{"compound": "HfMoN2", "space_group": "P3m1", "method": "MACE-MPA-0 (machine-learned potential)", "GH [GPa]": 120.2, "E_VRH [GPa]": 314.5, "C11 [GPa]": 396.4, "C12 [GPa]": 163.2, "C13 [GPa]": 214.3, "C33 [GPa]": 528.3}
{"compound": "zincblende LiI", "method": "PBEsol", "calculated minimum vertical band gap [eV]": 4.323, "observed": "LiI (NaCl structure, Fm-3m): band gap = 6.1 eV"}
{"compound": "PbSi3CGe3", "space_group": "R3m", "method": "GFN1-xTB (tight binding)", "atomic volume [Å3/atom]": 21.2}
{"compound": "Ag3Cl2Br", "space_group": "Immm", "method": "PBE", "unit cell dimension a [angstrom]": 4.021, "unit cell dimension b [angstrom]": 5.699, "unit cell dimension c [angstrom]": 12.04, "theoretical density [g/cm³]": 5.713, "average nearest-neighbor distance ⟨dNN⟩ [angstrom]": 2.800}
{"compound": "ZnO", "space_group": "F-43m", "system": "-3% [111] uniaxial strain", "method": "HSE06@PBE", "calculated minimum vertical band gap [eV]": 2.413, "observed": "unstrained ZnO (zinc blende, F-43m): band gap = 3.27 eV"}
{"compound": "CoNi3Ge2Si2", "space_group": "Pm", "system": "-1.2% biaxial strain parallel to (001)", "method": "PBEsol", "maximum first-shell Ge–neighbour separation r_max [angstrom]": 2.722, "out-of-plane strain ε⊥ for the (001) orientation [%]": 1.237}
{"compound": "Sr2FePtO6", "space_group": "P4/mmm", "method": "PET-OMat-S (machine-learned potential)", "compression modulus [GPa]": 136}
{"compound": "Cs2SnCdI6", "space_group": "P4/m", "system": "-0.75% biaxial strain parallel to (100)", "method": "PBEsol", "remark": "doubtful", "effective mass of electrons [m_0]": 0.36}
{"compound": "Zr5Nb2N7", "space_group": "C2/m", "method": "PET-OMAD-S (machine-learned potential)", "lowest zone-center optical phonon frequency (negative if imaginary) [cm⁻¹]": 113.4}
{"compound": "Mn3CuP4O16", "space_group": "Pm", "method": "PBE+U", "atomic volume [Å3/atom]": 12.6}
{"compound": "CdZn2S3", "space_group": "Imm2", "system": "+1% biaxial strain parallel to (100)", "method": "PBE", "remark": "without LO-TO splitting", "highest Γ-point phonon frequency [cm⁻¹]": 303}
{"compound": "ScBi2FeO6", "space_group": "R3", "system": "+2.25% biaxial strain parallel to (0001)", "method": "LAK", "remark": "not the ground state", "largest on-site spin moment [μB]": 4.127}
{"compound": "rutile NbO2", "space_group": "P42/mnm", "system": "at 3 GPa", "method": "optB88-vdW", "near-Fermi-level density of states (DOS, window half-width ≈ 0.2 eV) [states/eV per atom]": 0.474}
{"compound": "YIn2N3", "space_group": "C2/c", "system": "-3% biaxial strain in the (001) plane", "method": "BLYP", "calculated band gap [eV]": 1.15}
{"compound": "K2CuBiBr6", "space_group": "Fm-3m", "system": "at 2 GPa", "method": "WC", "calculated minimum vertical band gap [eV]": 1.574}
{"compound": "Hf2Nb2VC5", "space_group": "R3m", "method": "SevenNet-l3i5 (machine-learned potential)", "ΔEf [eV atom⁻¹]": -0.69}
{"compound": "ScTaO4", "space_group": "C2/c", "system": "pressurized to 10 GPa", "method": "RPBE", "remark": "doubtful: it includes the strain energy of another functional's geometry", "ΔH relative to P-4m2 [meV atom⁻¹]": -63.79}
{"compound": "wurtzite AlSb", "system": "+0.5% biaxial strain parallel to (0001)", "method": "SevenNet-l3i5 (machine-learned potential)", "energy difference ΔE with respect to the unstrained lattice [meV atom⁻¹]": 0.374, "mean biaxial stress (tension positive) [GPa]": 0.404}
{"compound": "InSnTe2", "space_group": "P4/mmm", "system": "-1% biaxial strain parallel to (001)", "method": "MACE-MPA-0 (machine-learned potential)", "atomic volume [Å3/atom]": 31.6}
{"compound": "TiCoAl2", "space_group": "Fm-3m", "method": "PBE", "magnetization M [μ_B/atom]": 0.35}
{"compound": "ordered Hf0.5Zr0.5O2", "space_group": "C2/m", "system": "in the HfTiO4 lattice", "method": "LAK", "harmonic average of the effective mass of holes over crystal directions [m_0]": 4.198}
{"compound": "InGaAsSb", "space_group": "Pmm2", "system": "at 1.5 GPa", "method": "PBE", "maximum first-shell Ga–neighbour separation r_max [angstrom]": 2.649, "(V − V0)/V0 [%]": -2.917}
{"compound": "Gd2Rh3Si5", "space_group": "Ibam", "method": "PBE+U", "unit cell dimension a [angstrom]": 9.914, "unit cell dimension b [angstrom]": 11.69, "unit cell dimension c [angstrom]": 5.779}
{"compound": "pyrochlore Cd2Sb2O7", "system": "-2% biaxial strain parallel to (001)", "method": "PBE", "mean biaxial stress (tension positive) [GPa]": -5.965}